chlorine atom replacing iridium at the Σ3 [1-10](112) symmetric tilt grain boundary in IrAl of CsCl type (substituting on the most open Ir site, one solute atom per 0.88 nm²) was studied in DFT (r2SCAN) (remark: not checked against measurements), where its segregation energy from a substitutional site in bulk IrAl (negative if bound) equals -0.22 eV.